formula, system, method, remark, result
film of ZrO2(100) (Pca2_1) on AlN(10-10) (P6_3mc), -, r2SCAN+rVV10 with HSE06 band edges, -, valence band discontinuity ΔEv (positive if higher in ZrO2) -1.50 eV; conduction band discontinuity ΔEc (positive if higher in ZrO2) -1.65 eV
amorphous Ta0.7Ga0.3O2.2 on top of GaN, -, r2SCAN with hybrid band edges, a learned potential made the glass; this method failed a lab check: barrier for electrons, conduction band offset (Ta0.7Ga0.3O2.2 relative to GaN) 1.529 eV
Pnma Ca3SiO(100) on F-43m BeS(110), -, r2SCAN+rVV10 with HSE06 band edges, -, valence band discontinuity ΔEv (positive if higher in Ca3SiO) 3.54 eV; conduction band discontinuity ΔEc (positive if higher in Ca3SiO) 0.01 eV
Sc2Pt/GaAs(100) stack, -, r²SCAN, -, interfacial energy σ -0.27 J m⁻²
CoSi2(111) (Fm-3m)/Ga2Te5(101) (I4/m) interface, -, r2SCAN+rVV10 with HSE06 band edges, this method failed a lab check: a barrier's change between two metals on one substrate, n-type Schottky barrier 0.50 eV; p-type Schottky barrier 0.99 eV
P4/mmm CoPt(100) on Cmcm La3TaO7(001), -, r2SCAN+rVV10 with HSE06 band edges, this method failed a lab check: a barrier's change between two metals on one substrate, n-type Schottky barrier 1.80 eV; p-type Schottky barrier 3.13 eV
Pnnm RuSb2(010) on F-43m InAs(110), -, r2SCAN+rVV10, -, work of interfacial separation 1.21 J m⁻²; closest atomic contact across the interface 2.59 Å; dipole-induced potential shift at the interface 0.02 eV
film of CaTiO3(010) (Pnma) on SrZnF4(001) (I4_1/a), -, r2SCAN+rVV10 with HSE06 band edges, -, valence band discontinuity ΔEv (positive if higher in CaTiO3) 1.12 eV; conduction band discontinuity ΔEc (positive if higher in CaTiO3) -2.61 eV
Er5Si3/ZnO(0001) stack, -, r2SCAN with HSE06 band edges, this method failed its lab check; 4f levels left out, n-type Schottky barrier -0.21 eV; p-type Schottky barrier 2.71 eV
Ba4Ta2O9(0001) (P6_3/m) with a C(0001) (P6_3/mmc) overlayer, -, r2SCAN+rVV10, this method failed a lab check: work of separation, work of interfacial separation 0.23 J m⁻²
Cr3Si/SiGe(100) stack, -, r²SCAN, -, interfacial energy σ 2.16 J m⁻²
NiP3/InAlAs2(001) stack, -, r2SCAN with HSE06 band edges, this method failed its lab check, n-type Schottky barrier 0.53 eV; p-type Schottky barrier 0.83 eV
TiN(100) (Fm-3m) with a Sm(0001) (P6_3/mmc) overlayer, -, r2SCAN+rVV10, -, work of interfacial separation 2.28 J m⁻²; closest atomic contact across the interface 2.47 Å; ΔΦ (Sm relative to TiN) 0.60 eV
Pmc21 AlInN2(100) [wurtzite (11-20)] on P-421m BaTe3(001), -, r2SCAN+rVV10, -, work of interfacial separation 0.89 J m⁻²; closest atomic contact across the interface 2.12 Å; dipole-induced potential shift at the interface -0.66 eV
phosphorus replacing silicon at the interface of C54 TiSi2(010) on Si(001), 1.35×10¹⁴ per cm², HSE06, a nearly equal site gives another shift; an idealized interface; the same calculation in r2SCAN failed its lab check, electron injection barrier at the contact 0.38 eV; ΦBp 0.77 eV
vertical MoSe2/WSeTe heterostructure of monolayers, -, r2SCAN+rVV10 with HSE06 band edges, this method failed a lab check: barrier for holes, valence band discontinuity ΔEv (positive if higher in WSeTe) 0.872 eV
P6322 CaTa4O11(10-12) on Pmc21 ScAlN2(010) [wurtzite (10-10)], -, r2SCAN+rVV10 with HSE06 band edges, -, valence band discontinuity ΔEv (positive if higher in CaTa4O11) -1.46 eV; conduction band discontinuity ΔEc (positive if higher in CaTa4O11) -0.72 eV
monolayer SnS on In(101), -, r2SCAN+rVV10 with HSE06 band edges, "this method failed a lab check: a barrier's change between two contacts, against spectra", n-type Schottky barrier 0.725 eV; p-type Schottky barrier 1.413 eV
GaN/Al0.6875Ga0.3125N on GaN(0001), -, HSE06 + SOC, -, conduction band discontinuity ΔEc (positive if higher in Al0.6875Ga0.3125N) 0.812 eV; computed energy gap of GaN 3.223 eV; computed energy gap of Al0.6875Ga0.3125N 4.447 eV
Pb2ZrTiO6(110) (I4mm) [perovskite (100)] with an Ag3PO4(100) (P-43n) overlayer, -, r2SCAN+rVV10, -, work of interfacial separation 1.48 J m⁻²; closest atomic contact across the interface 2.08 Å
ScP/AlN(000-1) stack, -, r²SCAN, -, interfacial energy σ 2.02 J m⁻²
TaNi2/Ga2AsSb(110) stack, -, r²SCAN, -, interfacial energy σ 0.92 J m⁻²
film of CuBr(110) (F-43m) on AlAs(110) (F-43m), -, r2SCAN+rVV10 with HSE06 band edges, not checked against measurements, valence band discontinuity ΔEv (positive if higher in CuBr) -0.35 eV; conduction band discontinuity ΔEc (positive if higher in CuBr) -0.14 eV
Ba2BiSbO6(10-14) (R-3) with a Ba3SnO(110) (Pm-3m) overlayer, -, r2SCAN+rVV10, -, closest atomic contact across the interface 2.44 Å; dipole-induced potential shift at the interface -1.42 eV